compound	case	functional	remark	internal electric field along the film normal (positive along the polarization) [MV/cm]
polar tetragonal (P4mm) KNbO3(001) slab between the (001) faces of two short-circuited gold electrodes	17 cation planes thick, ending in KO, fcc Au strained to fit the film, abrupt single-domain model	RPBE on r²SCAN+rVV10 geometries	not checked against measurements; a band edge is near the Fermi level in r2SCAN+rVV10, so carriers may spill into the film	-1.1